Computed values

When amorphous GeO2 on GaN is calculated with r2SCAN with hybrid band edges (remark: a learned potential made the glass; this method failed a lab check: barrier for electrons), the electron barrier is 1.081 eV.
We ran r2SCAN+rVV10 with HSE06 band edges on P4/mmm CoPt(001) on Aem2 Bi2TeO5(100) (remark: this method failed a lab check: a barrier's change between two metals on one substrate) and found that its electron barrier is 0.62 eV and its hole barrier is 2.46 eV.